| compound | space group | theory | result |
|---|---|---|---|
| CoW2Ge3Si3 | No. 107 | PET-OMat-S (machine-learned potential) | polycrystalline shear modulus in the Voigt-Reuss-Hill approximation 71.99 GPa; polycrystalline Young's modulus (Hill) 189.9 GPa; stiffness matrix element C11 274.5 GPa; stiffness matrix element C12 127.7 GPa; stiffness matrix element C13 100.2 GPa; stiffness matrix element C33 374.2 GPa |
| Pt7Sb | No. 225 | PET-OMat-S (machine-learned potential) | polycrystalline shear modulus in the Voigt-Reuss-Hill approximation 31.56 GPa; polycrystalline Young's modulus (Hill) 90.01 GPa; stiffness matrix element C11 229.0 GPa; stiffness matrix element C12 190.4 GPa; stiffness matrix element C44 43.86 GPa; Poisson's ratio (Voigt–Reuss–Hill average) 0.426 |
| Hg8SSe3Te4 | No. 12 | PET-MAD-S 1.6 (machine-learned potential) | polycrystalline shear modulus in the Voigt-Reuss-Hill approximation 15.69 GPa; polycrystalline Young's modulus (Hill) 43.08 GPa |
| BiNbO4 (bismuth niobate) | No. 65 | SevenNet-l3i5 (machine-learned potential) | polycrystalline shear modulus in the Voigt-Reuss-Hill approximation 53.26 GPa; polycrystalline Young's modulus (Hill) 142.0 GPa; Poisson's ratio (Voigt–Reuss–Hill average) 0.333; isotropic aggregate VP 5.532 km/s; S-wave velocity of the polycrystalline material 2.770 km/s; Debye temperature from elastic wave velocities 378.6 K |